First-principles data

Q: What does PBEsol with a finer k-mesh on r²SCAN+rVV10 geometries give for a shorted capacitor of polar (Pca21) Hf0.5Zr0.5O2 (111) between Ru(0001) electrodes (6 cation planes thick, ordered alloy, hcp Ru strained to fit the film, abrupt single-domain model, polarization counted from cubic fluorite, with 1/2 N added for each outermost cation at its top interface, at the top electrode) (remark: the same calculation in r2SCAN+rVV10 missed its lab check; includes any change in the interface's bonding)?
A: The change in the electron barrier on polarization switching (pointing away from the electrode minus toward it) is -0.07 eV.

Q: What does TASK on r²SCAN+rVV10 geometries give for a short-circuited SrRuO3/BaTiO3/SrRuO3 (001) capacitor with a tetragonal P4mm film and SrO-terminated electrodes (abrupt interfaces, cubic-phase perovskite SrRuO3 strained to match a single-domain, TiO2-terminated film of 13 cation planes) (remark: the same calculation in r2SCAN+rVV10 missed its lab check; includes any change in the interface's bonding)?
A: The change in the electron barrier on polarization switching (pointing away from the electrode minus toward it) is 0.61 eV.

Task: estimate the RPBE on r²SCAN+rVV10 geometries result for the Ta/o-ZrO2/Ta stack in short circuit ((001)-oriented Pca2_1 film, (110)-oriented metal) (single-domain ferroelectric 8 cation planes thick, misfit taken up by straining bcc Ta, abrupt interfaces, taking P = 0 for cubic fluorite) (remark: the same calculation in r2SCAN+rVV10 missed its lab check; includes any change in the interface's bonding).
Answer: change in the electron barrier on polarization switching (pointing away from the electrode minus toward it) -0.19 eV

Task: estimate the TASK on r²SCAN+rVV10 geometries result for a short-circuited SrIrO3/PbZr0.5Ti0.5O3/SrIrO3 (001) capacitor with a tetragonal P4mm film and IrO2-terminated electrodes (17 cation planes thick, ending in PbO, ordered alloy, cubic perovskite SrIrO3 strained to fit the film, abrupt single-domain model) (remark: the same calculation in r2SCAN+rVV10 missed its lab check; sensitive to spin; includes any change in the interface's bonding).
Answer: change in the electron barrier on polarization switching (pointing away from the electrode minus toward it) 1.38 eV

Q: What does PBEsol with a finer k-mesh on r²SCAN+rVV10 geometries give for a shorted capacitor of tetragonal (P4mm) PbZr0.5Ti0.5O3 (001) between Ag(001) electrodes (17 cation planes thick, ending in PbO, ordered alloy, fcc Ag strained to fit the film, single domain) (remark: the same calculation in r2SCAN+rVV10 missed its lab check; an interface reacted; includes any change in the interface's bonding)?
A: The change in the electron barrier on polarization switching (pointing away from the electrode minus toward it) is 0.36 eV.

Task: estimate the PBEsol with a finer k-mesh on r²SCAN+rVV10 geometries result for a short-circuited Pt(001)/wurtzite AlN(0001)/Pt(001) capacitor (thickness = 8 cation planes, misfit strain applied to the fcc Pt electrodes, abrupt interfaces and a single domain assumed) (remark: the same calculation in r2SCAN+rVV10 missed its lab check; includes any change in the interface's bonding).
Answer: change in the electron barrier on polarization switching (pointing away from the electrode minus toward it) -0.13 eV

Q: What does PBEsol with a finer k-mesh on r²SCAN+rVV10 geometries give for a short-circuited NbN(111)/Hf0.5Zr0.5O2(001)/NbN(111) capacitor with a polar Pca2_1 film and N-terminated electrodes (8-cation-layer ordered-alloy film, NaCl-type NbN coherently strained to it, single domain, atomically abrupt interfaces, cubic fluorite as the polarization reference) (remark: the same calculation in r2SCAN+rVV10 missed its lab check; an electrode reconstructed; includes any change in the interface's bonding)?
A: The change in the electron barrier on polarization switching (pointing away from the electrode minus toward it) is -1.28 eV.

Q: What does PBEsol on r²SCAN+rVV10 geometries give for a short-circuited Rh(110)/wurtzite AlN(0001)/Rh(110) capacitor (thickness = 8 cation planes, misfit strain applied to the fcc Rh electrodes, abrupt interfaces and a single domain assumed) (remark: the same calculation in r2SCAN+rVV10 missed its lab check; includes any change in the interface's bonding)?
A: The change in the electron barrier on polarization switching (pointing away from the electrode minus toward it) is 0.94 eV.

Task: estimate the TASK on r²SCAN+rVV10 geometries result for a polar tetragonal (P4mm) PbTiO3(001) slab between the (001) faces of two short-circuited platinum electrodes (thickness 17 cation planes, terminated by PbO, in-plane biaxial strain -1%, face-centered cubic platinum strained to match the ferroelectric, abrupt junctions, single-domain state) (remark: the same calculation in r2SCAN+rVV10 missed its lab check; includes any change in the interface's bonding).
Answer: change in the electron barrier on polarization switching (pointing away from the electrode minus toward it) 0.56 eV

Task: estimate the LDA on r²SCAN+rVV10 geometries result for a (001)-oriented ferroelectric KNbO3 film (P4mm) sandwiched between short-circuited TiC(001) electrodes (17 cation planes thick, ending in KO, rock-salt TiC strained to fit the film, abrupt single-domain model) (remark: the same calculation in r2SCAN+rVV10 missed its lab check; the electrode is strained by up to 8.1%; sensitive to the k-mesh; carriers spilled into the film in r2SCAN+rVV10, so barriers and fields reflect a pinned band edge, not the interface; includes any change in the interface's bonding).
Answer: change in the electron barrier on polarization switching (pointing away from the electrode minus toward it) 0.60 eV

Task: estimate the r²SCAN+rVV10 result for the W/o-Hf0.5Zr0.5O2/W stack in short circuit ((001)-oriented Pca2_1 film, (110)-oriented metal) (8 cation planes thick, ordered alloy, bcc W strained to fit the film, abrupt single-domain model, polarization counted from cubic fluorite, with 1/2 O removed and 1/2 N added for each outermost cation at its top interface, at the top electrode) (remark: this method missed its lab check; includes any change in the interface's bonding).
Answer: change in the electron barrier on polarization switching (pointing away from the electrode minus toward it) 0.45 eV, change in the electron barrier on polarization switching (pointing away from the electrode minus toward it, scaled to a thick film) 0.44 eV and effective screening length 0.036 Å

Task: estimate the TASK on r²SCAN+rVV10 geometries result for a shorted capacitor of wurtzite Al0.75Y0.25N (0001) between Ta-ended TaN(111) electrodes (8 cation planes thick, ordered alloy with zigzag chains of the rarer cation, rock-salt TaN strained to fit the film, abrupt single-domain model) (remark: the same calculation in r2SCAN+rVV10 missed its lab check; the electrode is strained by up to 7.8%; an electrode reconstructed; includes any change in the interface's bonding).
Answer: change in the electron barrier on polarization switching (pointing away from the electrode minus toward it) -0.40 eV

Q: What does TASK on r²SCAN+rVV10 geometries give for a wurtzite Al0.67Sc0.33N(0001) film sandwiched between Hf-terminated HfN(111) electrodes under short-circuit conditions (monodomain ordered-alloy ferroelectric (zigzag minority-cation chains) 8 cation layers thick, B1 HfN constrained to its in-plane lattice, abrupt interfaces) (remark: the same calculation in r2SCAN+rVV10 missed its lab check; a band edge is near the Fermi level in r2SCAN+rVV10, so carriers may spill into the film; includes any change in the interface's bonding)?
A: The change in the electron barrier on polarization switching (pointing away from the electrode minus toward it) is 0.46 eV.

Task: estimate the LDA on r²SCAN+rVV10 geometries result for a zero-bias (short-circuit) FE-Hf0.5Zr0.5O2(001) (Pca2_1) capacitor with two SrO-terminated SrVO3(001) contacts (8 cation planes thick, ordered alloy, cubic perovskite SrVO3 strained to fit the film, abrupt single-domain model, polarization counted from cubic fluorite) (remark: the same calculation in r2SCAN+rVV10 missed its lab check; the electrode is strained by up to 6.8%; sensitive to spin; includes any change in the interface's bonding).
Answer: change in the electron barrier on polarization switching (pointing away from the electrode minus toward it) -0.34 eV

Task: estimate the PBEsol with a finer k-mesh on r²SCAN+rVV10 geometries result for a shorted capacitor of wurtzite Al0.67Sc0.33N (0001) on Ti-ended TiN(111) and under Ru(0001) (8 cation planes thick, ordered alloy with zigzag chains of the rarer cation, rock-salt TiN and hcp Ru strained to fit the film, abrupt single-domain model, at the top electrode) (remark: the same calculation in r2SCAN+rVV10 missed its lab check; the bottom electrode is strained by up to 5.6%; includes any change in the interface's bonding).
Answer: change in the electron barrier on polarization switching (pointing away from the electrode minus toward it) -0.04 eV

Task: estimate the PBEsol with a finer k-mesh on r²SCAN+rVV10 geometries result for a shorted MIM structure with nickel-terminated NiAl(001) plates and a (001)-oriented P4mm KNbO3 insulator (abrupt interfaces, CsCl-type NiAl strained to match a single-domain, NbO2-terminated film of 17 cation planes) (remark: the same calculation in r2SCAN+rVV10 missed its lab check; sensitive to the k-mesh; carriers spilled into the film in r2SCAN+rVV10, so barriers and fields reflect a pinned band edge, not the interface; includes any change in the interface's bonding).
Answer: change in the electron barrier on polarization switching (pointing away from the electrode minus toward it) 0.33 eV

Q: What does RPBE on r²SCAN+rVV10 geometries give for a shorted capacitor of tetragonal (P4mm) BaTiO3 (001) between TiN(001) electrodes (17 cation planes thick, ending in BaO, rock-salt TiN strained to fit the film, abrupt single-domain model) (remark: the same calculation in r2SCAN+rVV10 missed its lab check; the electrode is strained by up to 6.1%; carriers spilled into the film in r2SCAN+rVV10, so barriers and fields reflect a pinned band edge, not the interface; includes any change in the interface's bonding)?
A: The change in the electron barrier on polarization switching (pointing away from the electrode minus toward it) is -0.47 eV.

Task: estimate the PBEsol with a finer k-mesh on r²SCAN+rVV10 geometries result for a short-circuited Pt(111)/wurtzite Al0.67Sc0.33N(0001)/Pt(111) capacitor (8 cation planes thick, ordered alloy with zigzag chains of the rarer cation, fcc Pt strained to fit the film, abrupt single-domain model, with 1/3 N added for each outermost cation at its top interface, at the top electrode) (remark: the same calculation in r2SCAN+rVV10 missed its lab check; includes any change in the interface's bonding).
Answer: change in the electron barrier on polarization switching (pointing away from the electrode minus toward it) 0.05 eV

Task: estimate the RPBE on r²SCAN+rVV10 geometries result for a shorted capacitor of wurtzite Al0.67Sc0.33N (0001) on Ti-ended TiN(111) and under Al(111) (8 cation planes thick, ordered alloy with zigzag chains of the rarer cation, rock-salt TiN and fcc Al strained to fit the film, abrupt single-domain model, at the top electrode) (remark: the same calculation in r2SCAN+rVV10 missed its lab check; the bottom electrode is strained by up to 5.6%; an electrode reconstructed; includes any change in the interface's bonding).
Answer: change in the electron barrier on polarization switching (pointing away from the electrode minus toward it) 0.05 eV

Q: What does r²SCAN+rVV10 give for a short-circuited MoN(0001)/Ga0.67Sc0.33N(0001)/MoN(0001) capacitor with a wurtzite film and Mo-terminated electrodes (8 cation planes thick, ordered alloy with zigzag chains of the rarer cation, NiAs-type MoN strained to fit the film, single domain) (remark: this method missed its lab check; an interface reacted; includes any change in the interface's bonding)?
A: The change in the electron barrier on polarization switching (pointing away from the electrode minus toward it) is -0.03 eV, the change in the electron barrier on polarization switching (pointing away from the electrode minus toward it, scaled to a thick film) is -0.03 eV and the effective screening length is -0.001 Å.

Q: What does LDA on r²SCAN+rVV10 geometries give for a shorted capacitor of polar (Pca21) Hf0.5Zr0.5O2 (001) between Mo(110) electrodes (8 cation planes thick, ordered alloy, bcc Mo strained to fit the film, abrupt single-domain model, polarization counted from cubic fluorite, with Ti in place of all the outermost cations at its top interface, at the bottom electrode) (remark: the same calculation in r2SCAN+rVV10 missed its lab check; includes any change in the interface's bonding)?
A: The change in the electron barrier on polarization switching (pointing away from the electrode minus toward it) is 0.24 eV.

Task: estimate the LDA on r²SCAN+rVV10 geometries result for a polar orthorhombic ZrO2(111) thin film (space group Pca2_1) with silicon-terminated NiSi2(111) top and bottom electrodes shorted together (6 cation layers thick, fluorite-type NiSi2 strained to match the film, abrupt interfaces, single domain, polarization relative to cubic fluorite) (remark: the same calculation in r2SCAN+rVV10 missed its lab check; the electrode is strained by up to 5.6%; includes any change in the interface's bonding).
Answer: change in the electron barrier on polarization switching (pointing away from the electrode minus toward it) -0.35 eV

Q: What does r²SCAN+rVV10 give for a shorted capacitor of wurtzite Al0.67Sc0.33N (0001) between Mo(110) electrodes (6 cation planes thick, ordered alloy with zigzag chains of the rarer cation, bcc Mo strained to fit the film, abrupt single-domain model) (remark: this method missed its lab check; the film is so thin that its interfaces distort its middle; includes any change in the interface's bonding)?
A: The change in the electron barrier on polarization switching (pointing away from the electrode minus toward it) is -0.51 eV, the change in the electron barrier on polarization switching (pointing away from the electrode minus toward it, scaled to a thick film) is -0.48 eV and the effective screening length is -0.020 Å.

Q: What does RPBE on r²SCAN+rVV10 geometries give for a zero-bias (short-circuit) FE-HfO2(001) (Pca2_1) capacitor with two VO2-terminated SrVO3(001) contacts (8 cation planes thick, cubic perovskite SrVO3 strained to fit the film, abrupt single-domain model, polarization counted from cubic fluorite) (remark: the same calculation in r2SCAN+rVV10 missed its lab check; the electrode is strained by up to 7.2%; an electrode reconstructed; sensitive to spin; includes any change in the interface's bonding)?
A: The change in the electron barrier on polarization switching (pointing away from the electrode minus toward it) is -0.58 eV.

Q: What does PBEsol with a finer k-mesh on r²SCAN+rVV10 geometries give for a short-circuited TiN(111)/Hf0.5Zr0.5O2(001)/TiN(111) capacitor with a polar Pca2_1 film and Ti-terminated electrodes (8 cation planes thick, ordered alloy, at +2% biaxial strain, rock-salt TiN strained to fit the film, abrupt single-domain model, polarization counted from cubic fluorite) (remark: the same calculation in r2SCAN+rVV10 missed its lab check; a band edge is near the Fermi level in r2SCAN+rVV10, so carriers may spill into the film; includes any change in the interface's bonding)?
A: The change in the electron barrier on polarization switching (pointing away from the electrode minus toward it) is 0.35 eV.

Task: estimate the LDA on r²SCAN+rVV10 geometries result for a short-circuited Ti(0001)/wurtzite Ga0.67Sc0.33N(0001)/Ti(0001) capacitor (8 cation planes across the film, ordered cation sublattice with zigzag chains of the minority species, film's in-plane lattice imposed on hcp Ti, no domain walls) (remark: the same calculation in r2SCAN+rVV10 missed its lab check; an electrode reconstructed; an interface reacted; includes any change in the interface's bonding).
Answer: change in the electron barrier on polarization switching (pointing away from the electrode minus toward it) -0.55 eV

Q: What does RPBE on r²SCAN+rVV10 geometries give for a short-circuited Zr(0001)/wurtzite GaN(0001)/Zr(0001) capacitor (8 cation planes thick, hcp Zr strained to fit the film, single domain) (remark: the same calculation in r2SCAN+rVV10 missed its lab check; an electrode reconstructed; an interface reacted; includes any change in the interface's bonding)?
A: The change in the electron barrier on polarization switching (pointing away from the electrode minus toward it) is -1.20 eV.

Task: estimate the LDA on r²SCAN+rVV10 geometries result for a shorted capacitor of tetragonal (P4mm) BaTiO3 (001) between Rh(001) electrodes (17 cation planes thick, ending in BaO, fcc Rh strained to fit the film, abrupt single-domain model) (remark: the same calculation in r2SCAN+rVV10 missed its lab check; a band edge may be pinned at the Fermi level; includes any change in the interface's bonding).
Answer: change in the electron barrier on polarization switching (pointing away from the electrode minus toward it) -0.31 eV

Q: What does RPBE on r²SCAN+rVV10 geometries give for a polar tetragonal (P4mm) BaTiO3(001) slab between the (001) faces of two short-circuited platinum electrodes (thickness 17 cation planes, terminated by BaO, in-plane biaxial strain -1%, face-centered cubic platinum strained to match the ferroelectric, abrupt junctions, single-domain state) (remark: the same calculation in r2SCAN+rVV10 missed its lab check; includes any change in the interface's bonding)?
A: The change in the electron barrier on polarization switching (pointing away from the electrode minus toward it) is -0.41 eV.

Q: What does r²SCAN+rVV10 give for a shorted capacitor of wurtzite GaN (0001) between Si-ended NiSi2(111) electrodes (8 cation planes thick, fluorite-type NiSi2 strained to fit the film, abrupt single-domain model) (remark: this method missed its lab check; carriers spilled into the film in r2SCAN+rVV10, so barriers and fields reflect a pinned band edge, not the interface; includes any change in the interface's bonding)?
A: The change in the electron barrier on polarization switching (pointing away from the electrode minus toward it) is -1.15 eV, the change in the electron barrier on polarization switching (pointing away from the electrode minus toward it, scaled to a thick film) is -1.11 eV and the effective screening length is -0.037 Å.

Q: What does r²SCAN+rVV10 give for a shorted capacitor of wurtzite AlN (0001) between Cu(110) electrodes (8 cation planes thick, fcc Cu strained to fit the film, abrupt single-domain model) (remark: this method missed its lab check; includes any change in the interface's bonding)?
A: The change in the electron barrier on polarization switching (pointing away from the electrode minus toward it) is 1.19 eV, the change in the electron barrier on polarization switching (pointing away from the electrode minus toward it, scaled to a thick film) is 1.25 eV and the effective screening length is 0.041 Å.

Q: What does PBEsol with a finer k-mesh on r²SCAN+rVV10 geometries give for a shorted capacitor of polar (Pca21) Hf0.5Zr0.5O2 (001) between Cu(001) electrodes (8 cation planes thick, ordered alloy, fcc Cu strained to fit the film, abrupt single-domain model, polarization counted from cubic fluorite) (remark: the same calculation in r2SCAN+rVV10 missed its lab check; includes any change in the interface's bonding)?
A: The change in the electron barrier on polarization switching (pointing away from the electrode minus toward it) is -0.07 eV.